Simulation summary

Pd6BiAs in #12 / GGA-PBEsol / cell volume per atom 16.0 Å³/atom